interstitial N at the Σ5 (210)[001] symmetric tilt grain boundary in fcc Cu, one N atom per 0.14 nm² of boundary, pulled along its normal at 0 K with the lateral lattice held, 30-site bicrystal 3.6 Å across at its narrowest with boundaries 12 Å apart, strain counted from the clean bicrystal's length, tension positive
functional: r2SCAN
remark: a rearranged structure's, as it has already given way in part
normal stress (at 12% strain): 7.4 GPa
normal stress (at 15% strain): 10.8 GPa
normal stress (at 18% strain): 13.5 GPa
normal stress (at 21% strain): 15.6 GPa
normal stress (at 24% strain): 16.9 GPa
normal stress (at 24.75% strain): 17.1 GPa